Computed values

According to DFT (r2SCAN), lead on the aluminum site (Pb_Al) in sapphire (alumina) (charge state +1) has a lead–oxygen distance for the 3 closest oxygen neighbors of 2.03 Å, a spring constant along the Pb–O axis for each of the 3 nearest O atoms of 16.5 eV/Å², a lead–oxygen separation for the 4th to 6th closest neighbouring oxygen atoms of 2.19 Å and a radial spring constant between lead and the 4th to 6th closest oxygen atoms of 6.8 eV/Å².
According to rev-vdW-DF2//r²SCAN+rVV10, the reaction SiH3Cl(g) → SiH3* + Cl* (dissociative adsorption) at the two atoms of one dimer (bare Si and bare Si) on otherwise hydrogen-covered silicon (001)-(2×1) surface (2.36 nm² surface cell) (remark: not checked against measurements) has a reactant adsorption energy (negative if bound) of -0.44 eV and a ΔE_rxn from the separated reactants to the product of -2.30 eV.
According to HSE06 ΔSCF on r²SCAN geometries, an O atom (neighbours Ga at 1.89 Å (which has 4 O), Ga at 2.02 Å (5 O), In at 2.14 Å (5 O), In at 2.57 Å (5 O), In at 2.60 Å (6 O); 2.68 Å from the defect) at an O vacancy holding one H (charge -1; as H on metal; the missing O was bonded to 4 In; nearest metals In at 2.0 Å, In at 2.1 Å, In at 2.2 Å, In at 2.8 Å and Ga at 3.3 Å) in amorphous In-Ga-O with In:Ga = 1:2 (remark: not checked against measurements; a learned potential made the glass; metals trap two of the electrons, and in HSE06 such forms are almost never as stable as charge +1; without the cell's charged background, about 0.2 eV higher per unit of positive charge) has a ΔBE(O 1s) relative to the O mean in the defect-free film of -0.33 eV.
At the r²SCAN+rVV10//rev-vdW-DF2 level, the reaction Ru(acac)2(CO)2* → Ru(CH3C(O)CHC(CH2)O)(acac)(CO)2* + H* on Ru(0001) precovered with 13.2 Al per nm² (1.59 nm² cell, acac: acetylacetonate) (remark: the same calculation in rev-vdW-DF2 missed its lab check on clean surfaces' barriers; the surface itself rearranges; the search may have missed a lower arrangement of the layer; it binds differently on the clean surface) shows an E_TS(covered) − E_TS(clean), both relative to the gas phase of 1.06 eV.
At the HSE06 on r²SCAN geometries level, an O atom (bonded to 3 In and 1 Zn; 3.65 Å from the defect) at an O vacancy (charge 0; the missing O was bonded to 1 In and 3 Zn; nearest metals Zn at 1.8 Å, Zn at 1.8 Å, Zn at 1.8 Å, In at 2.2 Å and Zn at 3.1 Å) in amorphous In-Zn oxide (In:Zn = 1:3) (remark: such values missed their lab check; a learned potential made the glass; includes a lasting rearrangement of the glass) shows a C_Q(¹⁷O) of -1.97 MHz.
According to DFT (r2SCAN), an In atom (neighbours O at 2.07, 2.07, 2.08 and 2.10 Å; nearest metal Zn at 3.09 Å; 2.3 Å from the defect) at an O vacancy holding one H (charge 0; as H on metal; the missing O was bonded to 3 In and 1 Ga; nearest metals In at 1.9 Å, Zn at 2.1 Å, In at 2.3 Å, Ga at 3.0 Å and Ga at 3.5 Å) in amorphous InGaZnO4 of low density (5.53 g/cm³) (remark: a learned potential made the glass; this form is never the stable one in HSE06) has an integrated s spin density within the atom's PAW sphere of 0.016 electrons, a l = 1 projected spin population in the atom's PAW augmentation sphere of 0.004 electrons and a d-orbital spin population in the atom's PAW sphere of 0.002 electrons.
According to TASK on r²SCAN geometries, GaAs (F-43m) with Ge on 6.25% of the As sites (1.4×10²¹ cm⁻³) (periodic array of neutral dopants, at the undoped r2SCAN lattice, no spin-orbit coupling) (remark: not checked against measurements) has an E_VBM − E_F (pristine host, rigid bands, equal hole concentration) of 0.364 eV and a rigid-band DOS at E_F of the host at the same p-type carrier concentration of 6.1e+21 per eV per cm³.
According to ωB97X-D3(BJ), gaseous Mo(PF3)4⁻ (doublet, anion of: tetrakis(trifluorophosphine)molybdenum) has a min. Mo-P distance (centre to ligand) of 2.189 Å, a longest center-to-ligand Mo–P distance of 2.290 Å, a smallest phosphorus–molybdenum–phosphorus angle of 86 ° and a maximum bond angle θ(P-Mo-P) of 166 °.
According to optB86b-vdW on r²SCAN geometries, dissolved Hf in molybdenum (Mo) in Im-3m (remark: the same calculation in r2SCAN missed its lab check on differences between solutes) has a Q_vac (equilibrium, from the most stable site) of 4.08 eV.
According to transition-state theory on ωB97M-V//r²SCAN+rVV10, methylsilane adsorbed on germanium (100) surface, 2×1 dimer reconstruction, with one hydrogen atom on each dimer atom (1.28 nm² supercell) (remark: not checked against measurements) has a log10 of the rate coefficient for molecular desorption in s⁻¹ at 150 °C of 12.2, a log10 of the rate coefficient for molecular desorption in s⁻¹ at 250 °C of 12.7 and a log10 of the rate coefficient for molecular desorption in s⁻¹ at 350 °C of 13.1.
According to B3LYP-D4/C-PCM, the fourth transition state in the aqueous cleavage of the Si-N bond of Si(NH2)3-NHSiH3 (a cluster model of silicon nitride) by acetic acid (3 further explicit waters, etchant at 1 mol/L, associative path; at this point: H transfer) has a Si-N bond distance (bond to the leaving group) of 1.921 Å and an imaginary frequency (absolute value) of 489 1/cm.
According to hybrid DFT (HSE06), osmium on the silicon site (Os_Si) in quartz (silica) in P3_221 (N↑ − N↓ equivalent to 2 μB at q = 0 and 3 μB at q = -1, higher-lying local minimum at q = 0) has an acceptor ionization energy (0/1-) of 4.60 eV and a (0/1-) acceptor level below the conduction band of 3.22 eV.
At the r²SCAN+rVV10 level, EtSH adsorbed on hydroxylated wurtzite ZnO(0001), with 5.6 bridging OH per nm² (0.92 intact molecules per nm²) (remark: the slab has an unscreened polarization field; at best metastable, as a reacted form is lower in r2SCAN+rVV10; a bond of the surface opens) shows a Q_Bader(adsorbate), net of 0.08 e and a vacuum-level change caused by the adsorbate of 0.29 eV.
At the PBE0-D3(BJ) on r²SCAN+rVV10 geometries level, the reaction Si-C + H2 → Si-H + H-C of one molecule with one Si-C bond in hydrogenated a-SiC containing 42 atom % H (Si40C44H60 supercell) (one representative site: d(Si–C) = 1.89 Å, attacked Si neighbors 4 C, leaving C neighbors 2 H + 2 Si, ∠Si–C–X = 105°, 107°, 115° from this bond) (remark: barely checked against measurements; the glass is a bond-switching model; probably about 0.2 eV too low, to judge by coupled cluster on molecules; the highest of 2 saddles) shows a reaction barrier measured from the free molecule and the empty glass of 2.93 eV and an activation energy E_a from the lowest-energy pre-reaction state at the bond of 3.01 eV.
At the r²SCAN+rVV10 level, the reaction H* + H* → H2(g) (recombinative desorption) at neighbouring atoms of two dimers in one row (Ge-H and Ge-H) on H-passivated Ge(001) (2×1) in which the first atom's dimer partner is one Ga atom (no Ga–H bond, A = 2.56 nm²) shows a zero-point correction to the activation barrier of -0.09 eV and a zero-point correction to ΔE_rxn, to the separated products of -0.13 eV.
According to PBEsol ΔSCF on r²SCAN+rVV10 geometries, a surface Cu atom (bonded to H and 9 Cu, and to Si of the adsorbate; 0.1 Å above the adsorbate-free surface's top heavy atom; one of 4 alike) beside intact adsorbed trisilylamine on clean Cu(111) (adsorbed at an areal density of 1.14/nm²) (remark: its lab check passed, but had no case like this) has an E_B(Cu 2p3/2) (E_F = 0, calibrated to one experimental line) of 933.32 eV and a XPS chemical shift of Cu 2p3/2 from the substrate component of 0.51 eV.
At the r²SCAN+rVV10 with HSE06 band edges level, gallium on the indium site (Ga_In) in AlIn3As4 in P-43m (ordered compound, μ_i set to the pure elements) (remark: not checked against measurements) shows a defect formation energy with E_F halfway between the VBM and CBM of -0.06 eV and a preferred defect charge q with the electron chemical potential at mid-gap of 0.00 e.
According to HISS, F on O's site in amorphous In-Ga-Zn oxide (In:Ga:Zn = 3:1:1) (at an O site originally bonded to In at 2.10 Å, In at 2.18 Å, In at 2.23 Å, In at 2.40 Å) (remark: a learned potential made the glass; not checked against measurements; one site in one model) has a ΔE_rxn of O vacancy filling (½F2 reference, charge 0 → +1, E_F = E_C, negative when favored) of -4.66 eV and a ΔE_rxn of O vacancy filling (½F2 reference, charge +2 → +1, E_F = E_C, negative when favored) of -4.85 eV.
At the transition-state theory on rev-vdW-DF2//r²SCAN+rVV10 level, the reaction NH3(g) → NH2* + H* (dissociative adsorption; NH2 goes to the Ga atom and H to the N atom) at two bonded surface atoms (bare Ga and bare N) on In0.25Ga0.75N(10-10) clean surface (1.39 nm² surface cell) (remark: r2SCAN+rVV10 missed its lab check on barriers; one random arrangement of the alloy) shows a base-10 logarithm of the rate constant (s⁻¹) at 700 °C, with the adsorbed state as the initial state of 9.4, a base-10 logarithm of the rate constant (s⁻¹) at 900 °C, with the adsorbed state as the initial state of 10.1 and a base-10 logarithm of the rate constant (s⁻¹) at 1100 °C, with the adsorbed state as the initial state of 10.6.
At the DFT (r2SCAN) level, a Zn atom (bonded to 4 O; 3.90 Å from the defect) at an O vacancy holding one H (charge -1; as H on metal; the missing O was bonded to 1 Ga and 3 Zn; nearest metals Ga at 1.6 Å, Zn at 1.6 Å, Ga at 2.0 Å, Ga at 3.2 Å and Ga at 3.3 Å) in amorphous oxide with a metal composition of In:Ga:Zn = 1:3:2 (remark: such values missed their lab check; a learned potential made the glass; it may ionize in a larger cell; metals trap two of the electrons, and in HSE06 such forms are almost never as stable as charge +1) shows an electric quadrupole interaction constant C_Q(⁶⁷Zn) of 24.4 MHz and an electric-field-gradient (EFG) asymmetry η of 0.20.
According to DFT (r2SCAN), tetragonal (P42/nmc) ZrO2 doped with 6.25 at.% Ge (cation basis) (Zr30Ge2O64 SQS supercell, one configuration, matched to the polar phase's (111) plane at -3% biaxial strain, own lowest-energy orientation) (remark: the same calculation in r2SCAN+rVV10 missed its lab check; the tetragonal cell is distorted, and is tetragonal only on average) has an energy relative to the antipolar Pbca film of -63.7 meV per formula unit.
At the PBEsol ΔSCF on r²SCAN+rVV10 geometries level, a surface Hf atom (bonded to 6 O, and to Br of the adsorbate; 1.8 Å below the adsorbate-free surface's top heavy atom) beside the adsorbed product of the step O-H* + O-HfBr3* → (O)2HfBr2* + HBr (earlier: HfBr4 binds at O-H and loses Br as HBr) on hydroxylated monoclinic HfO2(-111) surface (2.3 terminal OH/nm², 2.3 bridging OH/nm²) (adsorbed at an areal density of 0.76/nm²) (remark: its lab check passed, but had no case like this; its calibration, in a metal, may not carry over; the product may have lower forms; less sure for a transition metal in a compound) shows a Hf 4f7/2 binding energy (referenced to the vacuum level of the adsorbate-free surface, calibrated to one measured line) of 21.03 eV.
At the r²SCAN-D4//ωB97X-D3(BJ) level, the gas-phase dissociative ionization e⁻ + SnH3(OH) → SnH3 + OH⁺ + 2 e⁻ (remark: not checked against measurements) shows a thermochemical threshold at 0 K of 16.69 eV.
At the rev-vdW-DF2 level, an overlayer of CO on Si-terminated HfSi(210) (b < c < a setting) (surface cell area 1.07 nm²) (remark: not checked against measurements) shows an E_ads per adsorbate at 0.9 nm⁻² (average, negative = bound) of -1.44 eV, an E_ads per adsorbate at 3.7 nm⁻² (average, negative = bound) of -1.39 eV, an E_ads per adsorbate at 5.6 nm⁻² (average, negative = bound) of -1.34 eV, an E_ads per adsorbate at 7.5 nm⁻² (average, negative = bound) of -1.31 eV, an E_ads per adsorbate at 9.4 nm⁻² (average, negative = bound) of -1.21 eV and an E_ads per adsorbate at 11.2 nm⁻² (average, negative = bound) of -1.06 eV.
At the hybrid DFT (HSE06) level, an O vacancy with added F near the Al2O3/Si(001) interface (0.2 Å into the amorphous Al2O3 from interface 1, the upper (001) face of Si against Al2O3) (remark: one site in one model; not checked against measurements) shows a binding energy (positive if bound) relative to interstitial F 7.1 Å into the amorphous Al2O3 (Fermi level at the VBM of Si) of 0.80 eV, a binding energy (positive if bound) relative to interstitial F 7.1 Å into the amorphous Al2O3 (Fermi level at mid-gap of Si) of -0.33 eV and a binding energy (positive if bound) relative to interstitial F 7.1 Å into the amorphous Al2O3 (Fermi level at the CBM of Si) of -0.66 eV.
According to DFT-LDA, zb-ZnO:Be with Be on 16.7% of cation sites (fully relaxed, single Zn40Be8O48 SQS) (remark: not checked against measurements) has an energy difference from the wurtzite phase, E − E_wurtzite of 8.7 meV per formula unit.
According to r²SCAN+rVV10, Pt_4 on NH-terminated TiN(111), NH filling every site of the next N layer (unreacted adsorbed state) (remark: this method missed its lab check; rests on an intact structure that is metastable against reacting with the surface; an idealized termination) has an energy of the heaped or upright form less the flat-lying form of -1.06 eV.
According to rev-vdW-DF2, an adlayer of OH on Ni/Si-terminated NiSi(010) (axes b < a < c) (1.16 nm² cell) (remark: lies above a mixture of thinner and denser layers in rev-vdW-DF2) has a φ (coverage 3.5 nm⁻²) of 5.10 eV, an average QTAIM (Bader) charge per adsorbate at 3.5 nm⁻² of -0.81 e, a φ (coverage 5.2 nm⁻²) of 5.07 eV and an average QTAIM (Bader) charge per adsorbate at 5.2 nm⁻² of -0.81 e.
At the PBEsol + Boltzmann transport with a constant relaxation time level, Ta3Ga2 in P4/mbm (r2SCAN structure) (remark: the same calculation in r2SCAN missed its lab check on Hall coefficients for a constant mean free path; so anisotropic that a polycrystal's value can lie far from the mean) shows an ordinary low-field Hall coefficient R_H for B ∥ a at 295 K (negative for electrons) of 3.24 ×10⁻¹⁰ m³/C, a low-field ordinary R_H (295 K, H ∥ c) of -0.175 ×10⁻¹⁰ m³/C and an orientationally averaged weak-field ordinary Hall coefficient at 295 K of 2.10 ×10⁻¹⁰ m³/C.
At the RPBE on r²SCAN+rVV10 geometries level, lone tungsten atom on a free-standing one-layer 1H-MoS2 membrane with one vacant S column (two S atoms missing) (remark: not checked against measurements; leaving the opening costs more) shows a ΔE‡ for passage through the sheet, relative to the landing site of 3.02 eV.
According to r²SCAN with HSE06 band edges + a hydrogenic model with r²SCAN's band mass, nitrogen on the carbon site (N_C) in 3C-silicon carbide (at the chemical-potential limit giving the lowest formation energy, Δμ(N) = -2.23 eV, Δμ(C) = -0.59 eV (elemental references)) (remark: not checked against measurements) has a charge-state 0 formation energy (E_F at the VB maximum) of 0.94 eV.
According to harmonic transition-state theory on optB88-vdW//rev-vdW-DF2, the loss of one H atom from adsorbed CH2CH to the Al/Ir-terminated IrAl(110) surface, leaving C2H2* and H* (remark: the same calculation in rev-vdW-DF2 missed its lab check on barriers) has a log10 of the forward rate coefficient in s⁻¹ at 200 °C of 8.2, a log10 of the forward rate coefficient in s⁻¹ at 300 °C of 9.1, a log10 of the forward rate coefficient in s⁻¹ at 400 °C of 9.7 and a log₁₀(k_−1/s⁻¹), reverse step, per site with θ = 1 for each reacting adsorbate, T = 300 °C of 3.0.